Calculated properties

crystal & symmetry & experiment & method & remark & formation energy from the elements [eV/atom] \\
\hline
TaAl3 & P4/mmm & TaAl3 (I4/mmm): formation enthalpy = -26.1 kcal/mol, or -0.283 eV/atom (298 K) & PBEsol & - & -0.1 \\
Er14CrSn2As12 & R3 & - & PBE & - & -1.0 \\
rutile-type tantalum(IV) oxide & - & - & PBEsol & - & -2.7 \\
Mo$_{4}$SeTe$_{7}$ & P3m1 & - & LDA & - & -0.3 \\
Ti$_{2}$W$_{3}$Cu & C2 & - & PBE & doubtful: it includes the strain energy of another functional's geometry & 0.2 \\
TiWSi4 & Amm2 & - & PBE & - & -0.2 \\
Cd$_{4}$S$_{2}$SeTe & P3m1 & - & SevenNet-0+D3(BJ) (machine-learned potential) & - & -0.6 \\
PdRu & P4/mmm & - & PBEsol & - & 0.3 \\
SrCaPI & Pmm2 & - & r2SCAN+D3(BJ)-ATM & doubtful: it includes the strain energy of another functional's geometry & -1.4 \\
LiPtNiF6 & P42nm & - & PBE+U & - & -2.1 \\
MnGa2Al & Fm-3m & - & PET-OMat-S (machine-learned potential) & not the ground state & 0.2 \\
FeCo$_{2}$Ni & P4/mmm & - & PBE & - & 0.0 \\
MnPtAgPb & F-43m & - & r2SCAN+rVV10 & doubtful: it includes the strain energy of another functional's geometry & -0.1 \\
InCuO & Cmme & - & revPBE & - & -0.4 \\
Na2NiV2O7 & P1 & - & PBE+U & - & -2.2 \\
MoNiCu & P3m1 & - & PET-OMat-S (machine-learned potential) & - & 0.2 \\